First-principles data

## ordered Mg0.5Hg0.5S0.25Te0.75 [R3m], on the lattice of Cd2Hg2STe3
LDA results
calculated bandgap energy: 0.00 eV

## InSiTe3, two-dimensional structure, +3% biaxial strain in its plane
PBEsol results
remark: doubtful: two programs disagree under PBEsol
electron effective mass: 0.12 m_e

## Ba3CaTe2Se2 [Imm2]
PET-MAD-S 1.6 (machine-learned potential) results
shear sound speed (polycrystalline): 2.141 km s⁻¹
θD from the mean sound velocity: 211.9 K

## CrCdO6I [P-31c]
PBEsol+DMFT results
largest local d moment surviving at long times in the paramagnet: 2.911 μ_B
largest instantaneous d-shell magnetic moment: 3.064 μ_B

## KLaHf2O6 [Amm2]
SCAN results
electron effective mass: 0.62 m_e

## Fr2CuCl5 [P4/mmm], +0.75% biaxial strain in the (001) plane
r2SCAN results
ε⊥ (normal to the (001) plane): -0.389 %

## ZnFeO2 [Pmmm]
r2SCAN results
remark: doubtful: it includes the strain energy of another functional's geometry
formation energy: -1.36 eV atom⁻¹

## ZrTi2MoZn2 [Cmmm], -3% uniaxial strain along [001]
MACE-MPA-0 (machine-learned potential) results
elastic strain energy: 5.799 meV/atom
tension-positive uniaxial stress: -3.626 GPa